| crystal | case | method | remark | result |
|---|---|---|---|---|
| unsupported (-111) nanosheet comprising 6 cationic layers of m-ZrO2 (P21/c) | 2×1 cell, bare | r2SCAN+rVV10 | not checked against measurements | mean bond length of O bound to 2 cations (at the surface) 1.98 Å; mean Bader charge of O bound to 2 cations (at the surface) -1.21 e; mean bond length of O bound to 3 cations (at the surface) 2.15 Å; mean Bader charge of O bound to 3 cations (at the surface) -1.34 e; mean bond length of O bound to 4 cations (at the surface) 2.20 Å; mean Bader charge of O bound to 4 cations (at the surface) -1.36 e |
| a free-standing (100) film of 6 cation layers cut from monoclinic (P21/c) HfO2 | at +1.5% biaxial strain, bare | r2SCAN+rVV10 | not checked against measurements | mean bond length of O bound to 2 cations (at the surface) 1.97 Å; mean Bader charge of O bound to 2 cations (at the surface) -1.21 e; mean bond length of O bound to 4 cations (at the surface) 2.25 Å; mean Bader charge of O bound to 4 cations (at the surface) -1.38 e |
| a free-standing (010) film of 2 cation layers cut from monoclinic (P21/c) Hf0.5Zr0.5O2 | Hf and Zr in alternate planes, bare | r2SCAN+rVV10 | not checked against measurements; it may have no barrier to the lower form; only metastable | mean bond length of O bound to 2 cations (at the face with the higher vacuum level) 2.02 Å; mean Bader charge of O bound to 2 cations (at the face with the higher vacuum level) -1.26 e; mean bond length of O bound to 3 cations (at the face with the higher vacuum level) 2.14 Å; mean Bader charge of O bound to 3 cations (at the face with the higher vacuum level) -1.33 e |